Calculated properties

Task: estimate the DFT-r2SCAN result for off-center F_Si in tantalum disilicide (P6₂22).
Answer: point-defect relaxation volume from a 243-site supercell calculation 2.8 Å³, nearest defect atom–Si distance 1.80 angstrom, distance of the F defect atom from the centre of its site 0.98 angstrom and QTAIM charge of the F defect atom -0.92 e

Task: estimate the DFT-HSE06 result for the O–H complex (Oᵢ–Hᵢ) in β-silicon nitride (P6₃/m) (net spin 1 μB at charge -2 and 0 μB at charge -3, in a metastable form at charge -2) (remark: one charge is never the lowest (negative U); the pair isn't bound at some charges; such values missed their lab check).
Answer: PL band width W(0 K) for electron capture by the -2 state 0.79 eV and emission FWHM at 0 K for hole capture in charge state -3 0.58 eV

Task: estimate the DFT-HSE06 result for Mn_W–H_ad defect pair in a free-standing trigonal-prismatic (2H) WS₂ monolayer (remark: may be a broken-symmetry spin state; such sites, shapes and spins missed their lab check).
Answer: μ_spin, net, at charge +1 1 μ_B and μ_spin, net, at charge 0 2 μ_B

Task: estimate the DFT-r2SCAN result for germanium (Fd-3m) (in shear on (110) along [001], other stresses relaxed).
Answer: strain normal to the shear plane at 1.4% shear strain 0.0 %, strain normal to the shear plane at 3.5% shear strain 0.0 %, strain normal to the shear plane at 7% shear strain 0.1 %, strain normal to the shear plane at 10.5% shear strain 0.2 %, strain normal to the shear plane at 14% shear strain 0.3 % and strain normal to the shear plane at 17.5% shear strain 0.6 %

Q: What does transition-state theory on ωB97M(2)//PBE0-D3(BJ) give for the gas-phase reaction Ga(dmap) + H2O → Ga(OH) + Hdmap (dmap: 1-dimethylamino-2-propoxo) (remark: not checked against measurements; the saddle lies below the separated products; the reactants first form a complex; the barrier from the reactants' complex may be much higher)?
A: The log10(k_obs/s⁻¹) under pseudo-first-order conditions, 100 Pa co-reactant, 200 °C is 2.9, the log10(k_obs/s⁻¹) under pseudo-first-order conditions, 100 Pa co-reactant, 300 °C is 2.7 and the log10(k_obs/s⁻¹) under pseudo-first-order conditions, 100 Pa co-reactant, 400 °C is 2.6.

Task: estimate the transition-state theory on optB88-vdW//r2SCAN+rVV10 result for the reaction [C2H6N]* + MoO2Cl2 → Cl* + [C2H6N]MoO2Cl at a full inhibitor layer of (dimethylamino)trimethylsilane (bound by SiMe3(NMe2) → SiC3H9* + C2H6N*; 0.7 per nm²) on amorphous SiO₂ after drying, with exposed, strained Si and a free OH coverage of 1.4 per nm² (1.45 nm² cell, gas at 10 Pa) (remark: not checked against measurements; one patch of a glass that a learned potential made; the slab has a lower form; with estimated vibrations).
Answer: log10 of the site-normalized net reaction rate in s⁻¹ at 250 °C, with competing channels neglected -12.1, log10 of the site-normalized net reaction rate in s⁻¹ at 400 °C, with competing channels neglected -9.5 and log10 of the site-normalized net reaction rate in s⁻¹ at 550 °C, with competing channels neglected -7.7

Task: estimate the r2SCAN+rVV10 result for Mg_Al–O_N pair at the 180° (10-10) domain wall in wurtzite AlN (the zigzag inversion boundary IDB*, charge 0, defect at (0.333, 0.667, 0) and (-0.333, 0.333, 0) of the non-polar parent's cell, one defect per 93 Å² of wall).
Answer: shortest bond distance around O in the more stable domain 1.89 angstrom and QTAIM (Bader) net charge of O in its favored domain -1.78 e

Task: estimate the r2SCAN+rVV10//rev-vdW-DF2 result for HCOO* dissociation to CO₂* + H* on CO/Rh(111) with 6.0 CO species/nm² (1.01 nm² cell) (remark: the same calculation in rev-vdW-DF2 missed its lab check on clean surfaces' barriers; the barrier may be too high, as the path starts above the reactants' lowest state; the slab's lower magnetic state isn't used).
Answer: intrinsic activation energy of the surface step, from the adsorbed reactant 1.26 eV, ETS − E(separately adsorbed products) 1.14 eV and difference in gas-referenced transition-state energy between the covered and clean surfaces (covered − clean) 0.42 eV